First-principles data

When an In atom (bonded to 5 O; to 6 O without the defect; 2.98 Å from the defect) at an O vacancy holding one H (charge +1; as H on metal; the missing O was bonded to 1 In, 1 Ga and 2 Zn; nearest metals Zn at 1.7 Å, Zn at 1.8 Å, Ga at 2.1 Å, In at 3.0 Å and Zn at 3.2 Å) in a-InGaZnO4 (cooling rate 3 K/ps) is calculated with DFT-r2SCAN (remark: not checked against measurements; a learned potential made the glass; includes a lasting rearrangement of the glass; without the cell's charged background, about 0.2 eV higher per unit of positive charge; with the core hole its sign may differ), the initial-state ΔBE(In 1s) vs. the In mean in the defect-free film is 0.17 eV and the initial-state In 1s core-level shift (CLS) from the same atom's binding energy in the pristine structure is 0.20 eV.
When an In atom (with a share of the trapped electrons; neighbours O at 2.15, 2.21, 2.21 and 2.25 Å; nearest metal In at 3.01 Å; 1.31 Å from the defect) at an O vacancy (charge 0; the missing O was bonded to 3 In; nearest metals In at 1.3 Å, In at 1.9 Å, In at 2.6 Å, In at 3.6 Å and Zn at 3.8 Å) in amorphous 3:1:2 indium-gallium-zinc oxide is calculated with DFT-r2SCAN (remark: not checked against measurements; a learned potential made the glass; with the core hole its sign may differ), the initial-state ΔBE(In 1s) vs. the In mean in the defect-free film is 0.29 eV and the initial-state In 1s core-level shift (CLS) from the same atom's binding energy in the pristine structure is 0.95 eV.